Crystal	Case	Method	Remark	q for E_VBM ≤ EF ≤ E_CBM in a-InGaZnO4 [e]
interstitial H near the a-SiO2/a-InGaZnO4 interface in structure model 2	d = 0.8 Å from interface 2 into a-InGaZnO4, bonding: 1 O (q = +1), 1 Ga + 1 In (q = -1)	TASK	one site in one model; shallow levels aren't counted	1